Relaxed structures from a DFT study of these cases:
- W on Ga's site with added H near the interface of amorphous Al2O3 on β-Ga2O3(-201)
- W on Ga's site near the interface of amorphous Al2O3 on β-Ga2O3(-201)

They can include metastable forms and reference structures, such as a clean host or a free molecule. Learned potentials proposed many of the starting structures, and made any amorphous part.

A periodic cell (Al48Ga59HO162W, charge +1, net moment 1 μB), relaxed in r2SCAN:
271
Lattice="10.5862 0 0 0.3246 10.5813 0 0 0 25.3893" pbc="T T T"
Al 0.462 9.934 0.026
Ga 5.971 8.678 0.128
Ga 3.682 6.654 0.214
Ga 9.88 2.253 0.345
Ga 7.828 0.142 0.415
Ga 1.692 4.231 0.446
O 3.38 4.853 0.823
O 5.449 6.938 0.787
O 7.606 9.075 1.039
O 0.985 2.669 1.09
O 0.4 5.512 1.072
O 4.766 9.948 1.1
O 9.591 0.468 1.179
O 3.883 1.908 1.234
O 6.208 4.016 1.154
O 8.389 6.13 1.157
O 6.652 1.429 1.261
O 2.612 7.688 1.279
O 10.489 8.489 1.304
O 1.851 10.426 1.309
O 8.816 3.383 1.407
Ga 6.46 5.877 2.013
Ga 4.344 3.755 2.079
Ga 2.082 1.595 2.223
Ga 1.041 7.18 2.233
Ga 8.694 8.017 2.177
Ga 3.215 9.271 2.155
Ga 5.072 0.786 2.409
Ga 7.272 2.893 2.471
Ga 9.385 4.942 2.47
Ga 10.845 10.106 2.622
O 4.945 5.3 3.128
O 2.77 3.201 3.163
O 7.127 7.351 3.153
O 3.32 0.378 3.289
O 5.508 2.52 3.327
O 7.669 4.632 3.35
O 9.897 6.71 3.251
O 2.072 6.028 3.423
O 4.287 8.185 3.413
O 1.493 8.825 3.397
O 0.636 1.067 3.487
O 9.266 9.437 3.454
O 6.454 10.251 3.507
O 8.325 1.764 3.595
O 10.523 3.928 3.567
Ga 3.786 6.491 3.939
Ga 5.99 8.527 3.998
Ga 7.798 0.095 4.136
Ga 10.013 2.258 4.128
Ga 1.663 4.352 4.055
Ga 3.194 0.517 5.139
Ga 9.75 6.883 5.115
Ga 5.379 2.646 5.178
Ga 7.56 4.767 5.191
Ga 1.381 8.952 5.231
O 4.89 0.961 5.716
O 9.262 5.21 5.724
O 0.842 7.281 5.738
O 7.07 3.086 5.755
O 3.062 9.434 5.751
O 4.226 3.837 5.933
O 1.495 4.487 5.924
O 6.409 5.958 5.935
O 3.663 6.604 5.853
O 8.602 8.055 5.931
O 5.859 8.704 5.885
O 7.686 0.26 5.979
O 2.066 1.714 5.952
O 9.874 2.387 5.979
O 10.794 10.162 5.972
Ga 4.853 5.381 6.92
Ga 1.899 6.231 6.933
Ga 7.05 7.489 6.938
Ga 4.099 8.343 6.92
Ga 6.256 10.475 6.946
Ga 0.502 1.136 6.959
Ga 8.113 2.018 6.986
Ga 2.682 3.247 6.954
Ga 10.297 4.14 6.958
Ga 9.226 9.588 6.961
O 9.317 0.775 7.989
O 6.558 1.431 8.002
O 0.922 2.9 7.973
O 8.749 3.555 8.002
O 3.109 5.022 7.968
O 0.356 5.651 8.002
O 5.272 7.116 7.961
O 2.524 7.773 7.953
O 7.456 9.23 7.968
O 4.725 9.878 7.968
O 1.537 0.075 8.201
O 3.722 2.191 8.205
O 5.884 4.327 8.213
O 8.082 6.424 8.195
O 10.253 8.526 8.202
Ga 3.245 0.493 8.721
Ga 7.588 4.751 8.748
Ga 1.367 8.971 8.717
Ga 5.413 2.638 8.754
Ga 9.776 6.846 8.76
Ga 9.181 0.916 9.837
Ga 0.779 3.045 9.82
Ga 2.974 5.151 9.817
Ga 5.166 7.259 9.819
Ga 7.33 9.379 9.821
O 0.29 1.367 10.395
O 2.481 3.471 10.383
O 6.856 7.698 10.385
O 9.016 9.82 10.403
O 4.651 5.601 10.454
O 3.115 0.624 10.59
O 8.028 2.108 10.64
O 5.294 2.779 10.633
O 10.232 4.235 10.638
O 7.503 4.87 10.621
O 9.656 6.996 10.635
O 3.985 8.451 10.57
O 1.213 9.113 10.588
O 6.166 10.567 10.615
O 1.825 6.32 10.669
Ga 3.514 2.322 11.538
Ga 1.322 0.294 11.612
Ga 6.474 1.515 11.643
Ga 8.682 3.649 11.644
Ga 5.798 4.528 11.597
Ga 2.393 7.939 11.556
Ga 10.05 8.754 11.649
Ga 4.635 9.946 11.624
Ga 0.24 5.777 11.674
Ga 7.915 6.66 11.654
O 4.064 3.96 12.546
O 1.982 1.822 12.605
O 6.383 6.077 12.602
O 2.85 9.645 12.633
O 10.689 10.287 12.62
O 4.713 1.193 12.692
O 6.899 3.313 12.743
O 8.516 8.182 12.66
O 7.49 0.434 12.842
O 9.692 2.565 12.837
O 9.134 5.411 12.756
O 0.648 7.537 12.766
O 5.653 8.862 12.845
O 1.314 4.663 12.868
O 3.384 7.017 12.896
Ga 9.188 0.883 13.353
Ga 0.798 2.966 13.391
Ga 7.332 9.335 13.422
W 3.111 5.231 13.467
Ga 5.194 7.18 13.502
H 4.705 5.566 14.004
Al 2.78 9.736 14.412
Al 4.659 1.209 14.498
Al 6.905 3.362 14.56
Al 9.125 5.501 14.582
Al 0.529 7.663 14.586
O 4.433 10.162 14.924
O 6.287 1.742 14.985
O 1.29 0.26 15.121
O 8.564 3.874 15.063
O 10.763 5.983 15.114
O 2.147 8.236 15.145
O 9.076 0.988 15.189
O 0.746 2.942 15.222
O 3.528 2.343 15.338
O 2.799 5.092 15.258
O 8.002 6.665 15.33
O 7.255 9.489 15.265
O 5.715 4.458 15.356
O 5.348 7.388 15.358
O 9.968 8.764 15.404
Al 1.842 1.713 16.005
Al 6.442 6.091 16.009
Al 7.287 0.676 16.129
Al 9.627 2.734 16.216
Al 4.138 3.824 16.201
Al 5.557 9.063 16.176
Al 10.481 10.363 16.183
Al 8.454 8.295 16.448
Al 1.28 5.181 16.51
O 7.957 2.283 17.047
Al 2.325 8.331 16.963
O 5.628 0.136 17.057
O 0.105 1.389 17.115
O 10.476 4.172 17.215
O 8.714 10.211 17.244
O 1.49 6.797 17.348
O 3.935 9.062 17.253
O 2.701 4.219 17.404
O 6.751 8.074 17.357
O 1.032 9.482 17.444
O 2.599 1.057 17.54
O 6.922 5.252 17.47
O 9.312 7.183 17.718
O 5.097 3.465 17.75
Al 4.081 0.147 17.924
Al 6.99 3.393 18.137
Al 1.068 0.447 18.297
Al 8.225 5.936 18.413
Al 0.327 7.419 18.718
Al 7.801 0.512 18.848
Al 3.805 4.123 18.77
Al 10.216 4.085 18.955
O 8.472 4.237 19.019
Al 6.624 8.26 19.137
O 6.65 1.889 19.189
O 10.707 5.734 19.566
O 2.093 7.898 19.621
O 4.365 0.447 19.666
O 4.17 5.574 19.672
O 4.916 8.345 19.714
O 7.548 9.618 19.724
O 7.489 6.806 19.753
O 9.166 0.673 19.889
O 0.478 2.852 19.863
O 10.297 8.579 19.936
O 1.18 0.161 19.96
O 3.471 2.934 20.019
Al 3.601 7.185 20.132
Al 5.219 2.059 20.278
Al 1.935 3.057 20.85
Al 4.415 9.719 20.806
Al 10.538 1.257 20.919
Al 1.232 9.097 20.863
Al 9.06 9.592 20.891
O 5.809 3.718 20.956
Al 0.328 5.816 21.321
Al 5.031 5.299 21.35
Al 7.989 6.492 21.427
O 1.66 4.65 21.685
O 9.244 5.232 21.846
O 4.089 6.861 21.812
O 2.918 9.416 21.771
O 8.65 8.028 21.947
O 10.606 10.229 21.931
O 5.397 1.468 21.974
O 1.57 1.804 21.97
O 0.912 7.321 22.005
O 6.407 6.231 22.095
O 5.55 9.312 22.087
O 9.501 2.202 22.236
O 8.148 10.554 22.316
Al 6.165 0.065 22.75
Al 5.608 3.128 22.761
O 4.29 4.399 22.765
Al 5.484 7.64 22.838
Al 8.895 3.725 22.9
Al 9.26 0.644 23.222
Al 2.653 4.751 23.182
O 7.195 3.696 23.484
Al 3.104 9.403 23.564
Al 1.741 1.709 23.694
Al 0.983 7.365 23.741
Al 8.628 8.28 23.697
O 6.918 7.955 24.003
O 3.059 0.522 24.106
O 2.066 3.397 24.159
O 2.197 6.126 24.22
O 9.87 7.03 24.245
O 4.269 8.154 24.195
O 1.526 8.948 24.264
O 0.237 1.021 24.365
O 5.274 2.413 24.406
O 9.759 4.132 24.412
O 9.411 9.724 24.408
O 6.208 10.494 24.505
O 8.261 1.668 24.676
Al 4.495 0.967 25.144
Al 6.822 2.878 25.142
Al 9.585 5.645 25.296

A periodic cell (Al48Ga59HO162W), relaxed in r2SCAN:
271
Lattice="10.5862 0 0 0.3246 10.5813 0 0 0 25.3893" pbc="T T T"
Al 0.463 9.936 0.028
Ga 5.97 8.68 0.127
Ga 3.681 6.655 0.217
Ga 9.879 2.253 0.346
Ga 7.829 0.143 0.415
Ga 1.692 4.232 0.451
O 3.382 4.853 0.821
O 5.45 6.937 0.782
O 7.609 9.073 1.032
O 0.985 2.667 1.086
O 0.402 5.513 1.071
O 4.767 9.949 1.099
O 9.592 0.467 1.179
O 3.883 1.908 1.233
O 6.206 4.017 1.154
O 8.389 6.13 1.156
O 6.652 1.431 1.258
O 2.61 7.69 1.277
O 10.491 8.489 1.303
O 1.851 10.426 1.308
O 8.81 3.385 1.401
Ga 6.458 5.876 2.015
Ga 4.344 3.755 2.082
Ga 2.081 1.594 2.225
Ga 1.041 7.181 2.24
Ga 8.694 8.017 2.178
Ga 3.215 9.27 2.161
Ga 5.07 0.786 2.414
Ga 7.27 2.893 2.475
Ga 9.381 4.943 2.474
Ga 10.845 10.104 2.624
O 4.943 5.302 3.124
O 7.125 7.352 3.146
O 2.767 3.203 3.156
O 3.319 0.378 3.289
O 5.505 2.52 3.325
O 7.665 4.632 3.349
O 9.896 6.71 3.25
O 2.076 6.022 3.414
O 4.291 8.18 3.403
O 1.493 8.825 3.399
O 9.263 9.436 3.448
O 0.634 1.067 3.481
O 6.459 10.246 3.496
O 8.329 1.756 3.583
O 10.525 3.921 3.555
Ga 3.786 6.489 3.946
Ga 5.99 8.525 4.003
Ga 7.797 0.092 4.14
Ga 10.012 2.256 4.132
Ga 1.663 4.351 4.06
Ga 3.192 0.518 5.145
Ga 9.748 6.879 5.122
Ga 5.374 2.646 5.183
Ga 7.554 4.764 5.197
Ga 1.38 8.948 5.239
O 4.896 0.954 5.699
O 7.073 3.075 5.736
O 9.262 5.199 5.708
O 0.847 7.271 5.724
O 3.068 9.427 5.735
O 3.662 6.603 5.848
O 2.059 1.715 5.944
O 4.217 3.84 5.919
O 1.489 4.483 5.919
O 6.402 5.96 5.924
O 8.599 8.053 5.928
O 5.862 8.705 5.881
O 7.688 0.254 5.977
O 9.868 2.38 5.976
O 10.79 10.159 5.968
Ga 4.846 5.38 6.926
Ga 1.894 6.227 6.942
Ga 7.049 7.484 6.946
Ga 4.097 8.344 6.923
Ga 6.256 10.472 6.948
Ga 0.501 1.131 6.968
Ga 8.11 2.013 6.989
Ga 2.677 3.248 6.961
Ga 10.29 4.135 6.961
Ga 9.228 9.581 6.973
O 2.519 7.778 7.934
O 9.315 0.767 7.99
O 6.555 1.427 7.989
O 0.911 2.892 7.967
O 8.737 3.553 7.99
O 3.103 5.018 7.963
O 0.344 5.649 7.985
O 5.273 7.118 7.952
O 7.457 9.227 7.968
O 4.721 9.882 7.955
O 1.543 0.062 8.191
O 3.729 2.177 8.177
O 5.892 4.312 8.181
O 8.088 6.411 8.185
O 10.261 8.51 8.198
Ga 3.244 0.491 8.735
Ga 1.369 8.963 8.737
Ga 5.411 2.634 8.752
Ga 7.582 4.746 8.761
Ga 9.777 6.835 8.782
Ga 9.182 0.906 9.847
Ga 0.761 3.046 9.823
Ga 2.962 5.152 9.834
Ga 5.159 7.265 9.822
Ga 7.331 9.369 9.831
O 2.473 3.455 10.338
O 0.294 1.357 10.384
O 4.66 5.593 10.4
O 6.857 7.685 10.372
O 9.022 9.805 10.397
O 3.977 8.471 10.537
O 3.118 0.632 10.592
O 8.028 2.096 10.64
O 5.305 2.757 10.612
O 10.199 4.236 10.609
O 7.485 4.857 10.621
O 1.782 6.343 10.593
O 9.644 6.987 10.645
O 1.216 9.115 10.597
O 6.166 10.552 10.621
Ga 3.505 2.341 11.542
Ga 1.324 0.298 11.625
Ga 6.467 1.512 11.645
Ga 5.768 4.526 11.608
Ga 2.394 7.914 11.55
Ga 4.628 9.937 11.635
Ga 8.671 3.649 11.652
Ga 0.252 5.765 11.682
Ga 7.903 6.651 11.667
Ga 10.047 8.746 11.667
O 4.061 3.963 12.454
O 1.975 1.83 12.604
O 6.364 6.077 12.591
O 2.856 9.665 12.635
O 10.683 10.292 12.621
O 4.716 1.192 12.693
O 6.901 3.302 12.747
O 8.498 8.183 12.658
O 7.484 0.424 12.843
O 9.695 2.565 12.832
O 1.284 4.686 12.84
O 9.105 5.405 12.761
O 3.361 6.999 12.844
O 0.625 7.546 12.766
O 5.623 8.835 12.857
Ga 9.182 0.89 13.348
Ga 0.81 3.017 13.373
Ga 7.3 9.323 13.414
Ga 5.118 7.122 13.502
W 3.169 5.176 13.559
H 4.763 5.443 14.054
Al 2.79 9.74 14.408
Al 4.661 1.226 14.494
Al 6.919 3.357 14.562
Al 9.132 5.497 14.581
Al 0.544 7.651 14.578
O 4.436 10.181 14.939
O 6.295 1.737 14.989
O 1.298 0.258 15.132
O 8.578 3.867 15.069
O 10.758 5.988 15.131
O 2.157 8.24 15.142
O 9.078 0.986 15.189
O 0.742 2.938 15.215
O 3.53 2.371 15.328
O 8.017 6.664 15.344
O 7.261 9.486 15.263
O 5.778 4.444 15.411
O 2.803 5.153 15.365
O 5.353 7.384 15.361
O 9.985 8.761 15.405
Al 1.851 1.729 15.994
Al 6.454 6.093 16.014
Al 7.299 0.668 16.119
Al 9.639 2.735 16.209
Al 4.122 3.872 16.186
Al 5.567 9.058 16.168
Al 10.497 10.364 16.172
Al 8.466 8.292 16.437
Al 1.288 5.186 16.521
Al 2.334 8.329 16.95
O 5.645 0.13 17.068
O 0.111 1.39 17.118
O 7.965 2.276 17.063
O 10.469 4.177 17.216
O 8.724 10.21 17.243
O 3.942 9.059 17.258
O 1.498 6.806 17.368
O 6.762 8.078 17.357
O 1.042 9.478 17.45
O 2.612 1.058 17.532
O 2.659 4.177 17.453
O 6.924 5.272 17.496
O 9.321 7.194 17.726
O 5.088 3.486 17.752
Al 4.091 0.146 17.915
Al 6.985 3.409 18.126
Al 1.084 0.447 18.285
Al 8.238 5.945 18.421
Al 0.332 7.434 18.714
Al 7.801 0.531 18.828
Al 3.794 4.114 18.776
Al 10.218 4.091 18.951
O 8.475 4.244 19.03
Al 6.633 8.27 19.129
O 6.645 1.905 19.19
O 10.707 5.743 19.57
O 2.098 7.907 19.643
O 4.367 0.447 19.664
O 4.163 5.567 19.685
O 4.924 8.341 19.718
O 7.548 9.633 19.721
O 7.498 6.821 19.759
O 9.156 0.685 19.892
O 0.475 2.862 19.874
O 10.3 8.59 19.939
O 1.177 0.174 19.954
O 3.48 2.932 20.041
Al 3.606 7.185 20.133
Al 5.22 2.063 20.28
Al 4.418 9.719 20.8
Al 10.533 1.268 20.91
Al 1.936 3.06 20.853
Al 1.235 9.111 20.86
Al 9.057 9.606 20.881
O 5.814 3.722 20.972
Al 0.33 5.821 21.321
Al 5.032 5.302 21.354
Al 7.992 6.501 21.428
O 1.662 4.654 21.689
O 4.092 6.867 21.816
O 2.92 9.43 21.774
O 9.245 5.24 21.853
O 8.652 8.038 21.948
O 10.607 10.241 21.929
O 5.397 1.472 21.978
O 1.57 1.809 21.974
O 0.909 7.323 22.012
O 6.409 6.237 22.097
O 5.551 9.316 22.088
O 9.5 2.21 22.239
O 8.149 10.559 22.319
Al 6.165 0.07 22.749
Al 5.61 3.133 22.765
O 4.294 4.408 22.777
Al 5.486 7.645 22.837
Al 8.895 3.732 22.901
Al 9.264 0.648 23.22
Al 2.654 4.756 23.185
O 7.197 3.701 23.493
Al 3.106 9.409 23.564
Al 1.742 1.713 23.696
Al 0.983 7.369 23.745
Al 8.63 8.285 23.696
O 6.92 7.96 24.002
O 3.06 0.527 24.11
O 2.067 3.401 24.162
O 2.199 6.132 24.223
O 9.87 7.035 24.25
O 4.272 8.161 24.196
O 1.528 8.952 24.264
O 0.238 1.024 24.366
O 5.276 2.415 24.409
O 9.761 4.137 24.411
O 9.415 9.727 24.406
O 6.208 10.496 24.504
O 8.262 1.668 24.676
Al 4.498 0.968 25.146
Al 6.825 2.879 25.147
Al 9.587 5.647 25.298

A periodic cell (Al48Ga59HO162W), relaxed in r2SCAN:
271
Lattice="10.5862 0 0 0.3246 10.5813 0 0 0 25.3893" pbc="T T T"
Al 0.474 9.953 0.018
Ga 5.97 8.7 0.103
Ga 3.685 6.669 0.193
Ga 9.889 2.27 0.332
Ga 7.83 0.152 0.399
Ga 1.704 4.235 0.449
O 3.386 4.866 0.837
O 5.452 6.952 0.785
O 7.605 9.089 1.04
O 0.99 2.681 1.111
O 6.231 4.021 1.142
O 0.403 5.516 1.083
O 4.775 9.953 1.103
O 9.602 0.474 1.178
O 3.894 1.916 1.231
O 8.401 6.139 1.163
O 6.658 1.43 1.27
O 2.627 7.685 1.298
O 10.498 8.491 1.317
O 1.861 10.431 1.319
O 8.857 3.383 1.444
Ga 6.474 5.889 1.995
Ga 4.359 3.759 2.075
Ga 3.234 9.275 2.149
Ga 2.092 1.599 2.225
Ga 1.052 7.182 2.239
Ga 8.702 8.028 2.168
Ga 5.094 0.787 2.39
Ga 7.293 2.895 2.455
Ga 9.409 4.943 2.474
Ga 10.853 10.111 2.62
O 4.966 5.305 3.125
O 2.789 3.201 3.177
O 7.142 7.355 3.152
O 3.337 0.382 3.293
O 5.526 2.527 3.326
O 9.914 6.709 3.268
O 7.692 4.632 3.362
O 2.085 6.032 3.447
O 4.3 8.194 3.428
O 1.5 8.828 3.409
O 0.646 1.067 3.5
O 9.275 9.439 3.463
O 6.462 10.26 3.52
O 8.333 1.769 3.612
O 10.538 3.937 3.603
Ga 3.807 6.493 3.934
Ga 6.01 8.53 3.998
Ga 7.809 0.098 4.143
Ga 10.024 2.261 4.138
Ga 1.684 4.351 4.069
Ga 3.223 0.508 5.141
Ga 9.784 6.873 5.129
Ga 5.409 2.639 5.175
Ga 7.602 4.753 5.201
Ga 1.405 8.949 5.238
O 4.917 0.958 5.729
O 7.098 3.077 5.771
O 9.296 5.207 5.766
O 0.872 7.278 5.769
O 3.087 9.426 5.768
O 4.258 3.832 5.937
O 1.524 4.482 5.948
O 3.701 6.599 5.862
O 5.901 8.694 5.891
O 7.711 0.247 5.994
O 2.094 1.699 5.971
O 9.895 2.378 5.999
O 6.459 5.95 5.952
O 8.644 8.041 5.965
O 10.821 10.149 6.002
Ga 4.904 5.369 6.922
Ga 1.936 6.221 6.944
Ga 4.143 8.327 6.917
Ga 0.526 1.127 6.981
Ga 8.139 2.015 7.007
Ga 2.714 3.233 6.959
Ga 10.328 4.131 6.997
Ga 7.095 7.476 6.963
Ga 9.257 9.576 6.99
Ga 6.295 10.466 6.952
O 9.329 0.757 8.009
O 6.589 1.422 8.024
O 0.941 2.882 7.997
O 8.781 3.546 8.042
O 3.155 5.018 7.966
O 5.324 7.115 7.969
O 2.573 7.742 7.993
O 7.492 9.22 7.998
O 4.766 9.86 7.963
O 0.414 5.638 8.065
O 1.575 0.051 8.21
O 3.763 2.185 8.201
O 5.94 4.307 8.205
O 8.128 6.412 8.247
O 10.291 8.507 8.245
Ga 3.291 0.48 8.707
Ga 1.412 8.951 8.735
Ga 5.447 2.635 8.776
Ga 7.622 4.739 8.815
Ga 9.82 6.828 8.821
Ga 3.078 5.112 9.804
Ga 5.225 7.271 9.829
Ga 9.183 0.892 9.861
Ga 0.784 3.01 9.858
Ga 7.373 9.378 9.858
O 2.494 3.461 10.335
O 0.308 1.304 10.361
O 4.76 5.58 10.373
O 6.917 7.689 10.42
O 9.071 9.78 10.434
O 5.9 0.018 10.617
O 3.186 0.596 10.556
O 4.061 8.461 10.598
O 1.283 9.026 10.623
O 8.067 2.097 10.692
O 5.297 2.814 10.656
O 10.255 4.181 10.733
O 7.535 4.865 10.682
O 9.776 6.946 10.717
O 2.081 6.169 11.011
Ga 3.533 2.35 11.529
Ga 1.354 0.231 11.552
Ga 5.774 4.544 11.646
Ga 4.696 9.995 11.639
Ga 6.501 1.53 11.698
Ga 7.908 6.618 11.705
Ga 2.541 7.994 11.689
Ga 10.101 8.7 11.685
Ga 8.723 3.581 11.772
Ga 0.194 5.667 11.858
O 2.014 1.741 12.435
O 3.841 4.15 12.474
O 4.739 1.255 12.695
O 6.894 3.289 12.744
O 6.334 6.067 12.65
O 8.567 8.137 12.71
O 2.908 9.659 12.667
O 10.742 10.218 12.664
O 9.065 5.369 12.814
O 5.731 8.918 12.833
O 7.533 0.405 12.853
O 9.814 2.465 12.932
O 3.585 6.934 12.929
O 0.816 7.489 12.902
H 1.468 3.915 12.992
W 2.511 5.337 13.037
Ga 9.214 0.813 13.429
Ga 5.282 7.27 13.541
Ga 7.392 9.331 13.493
Ga 0.95 2.477 13.709
Al 4.631 1.322 14.518
Al 2.733 9.979 14.452
Al 6.831 3.404 14.577
Al 8.938 5.522 14.66
Al 0.478 7.729 14.713
O 1.505 0.865 14.892
O 2.522 5.248 14.85
O 4.416 10.272 14.94
O 6.273 1.767 14.995
O 5.578 4.574 15.032
O 8.487 3.856 15.061
O 10.589 6.029 15.102
O 3.577 2.584 15.228
O 2.033 8.507 15.195
O 9.034 0.948 15.25
O 5.216 7.456 15.33
O 7.204 9.473 15.318
O 0.665 3.212 15.384
O 7.783 6.655 15.362
O 9.837 8.77 15.496
Al 3.907 4.296 15.802
Al 7.177 0.727 16.227
Al 2.012 2.188 16.203
Al 5.464 9.093 16.182
Al 9.521 2.759 16.289
Al 5.992 6.016 16.251
Al 1.032 5.076 16.39
Al 8.279 8.123 16.397
Al 10.174 10.354 16.454
O 4.388 5.486 17.029
Al 2.271 8.348 17.025
O 5.576 0.157 17.072
O 7.886 2.297 17.064
O 2.452 3.933 17.086
O 10.548 1.416 17.192
O 1.368 6.781 17.247
O 10.239 4.242 17.29
O 3.868 9.126 17.263
O 6.986 5.068 17.389
O 6.614 8.021 17.377
O 0.97 9.556 17.419
O 8.585 10.257 17.356
O 2.57 1.117 17.525
O 9.21 7.143 17.724
Al 4.036 0.208 17.927
Al 1.048 0.515 18.265
O 5.203 3.203 18.272
Al 7.008 3.322 18.279
Al 8.145 5.859 18.397
Al 3.887 4.364 18.472
Al 0.248 7.358 18.688
Al 7.79 0.454 18.98
Al 10.129 4.088 19.032
O 8.404 4.236 19.186
Al 6.574 8.241 19.155
O 6.811 1.825 19.38
O 2.087 7.929 19.517
O 4.308 0.557 19.636
O 10.69 5.73 19.588
O 4.132 5.654 19.697
O 7.412 6.76 19.735
O 4.887 8.442 19.731
O 7.543 9.541 19.789
O 1.185 0.169 19.924
O 9.202 0.58 19.941
O 0.412 2.844 19.877
O 3.35 3.175 19.874
O 10.293 8.54 19.923
Al 5.149 2.286 20.026
Al 3.591 7.259 20.126
Al 1.911 3.135 20.792
Al 1.24 9.11 20.805
Al 4.415 9.845 20.8
Al 10.562 1.252 20.918
Al 9.076 9.542 20.912
O 5.794 3.793 20.964
Al 4.964 5.339 21.325
Al 0.292 5.851 21.34
Al 7.937 6.465 21.409
O 1.581 4.671 21.727
O 2.905 9.453 21.739
O 4.051 6.929 21.823
O 5.35 1.517 21.893
O 1.589 1.848 21.93
O 9.219 5.241 21.866
O 8.654 7.987 21.937
O 10.635 10.208 21.948
O 0.925 7.349 21.995
O 6.359 6.266 22.097
O 5.511 9.373 22.106
O 9.505 2.193 22.247
O 8.148 10.519 22.346
Al 6.145 0.149 22.7
Al 5.578 3.143 22.684
O 4.255 4.431 22.762
Al 5.461 7.682 22.815
Al 8.886 3.721 22.89
Al 9.27 0.634 23.209
Al 2.62 4.763 23.175
O 7.182 3.696 23.457
Al 3.107 9.421 23.529
Al 1.742 1.729 23.651
Al 0.988 7.389 23.73
Al 8.618 8.299 23.674
O 6.912 7.979 23.994
O 3.05 0.538 24.092
O 2.054 3.406 24.168
O 2.187 6.139 24.236
O 9.877 7.048 24.245
O 4.265 8.18 24.207
O 1.541 8.962 24.27
O 0.247 1.036 24.361
O 5.252 2.441 24.377
O 9.739 4.133 24.422
O 9.422 9.729 24.416
O 6.208 10.533 24.487
O 8.26 1.688 24.687
Al 4.489 0.994 25.111
Al 6.804 2.896 25.09
Al 9.593 5.659 25.291
